Computed values

Compound & Symmetry & Theory & Remark & Formation energy per atom [eV per atom] \\
\hline
CdIn$_4$P$_4$Se & R3m, rhombohedral & rMS-RPBEl & doubtful: it includes the strain energy of another functional's geometry & -0.3 \\
La2Ni8PtSi & Immm & HSE06 & - & -0.5 \\
Hg$_3$S$_2$Te & Imm2, orthorhombic & PBEsol & - & -0.2 \\
Hg$_4$Cu intermetallic & I4/mmm, tetragonal & PBEsol & - & 0.1 \\
BaSrPdAl intermetallic & R3m, rhombohedral & optB86b-vdW & - & -0.5 \\
zinc mercury sulfide (Zn$_5$Hg$_3$S$_8$) & P3m1, trigonal & PET-OMat-S (machine-learned potential) & - & -0.5 \\
scandium aluminum oxide (Sc$_3$AlO) & Pmmm, orthorhombic & rev-vdW-DF2 & - & -1.5 \\
VRh7 & Fm-3m & PET-OMat-S (machine-learned potential) & - & -0.2 \\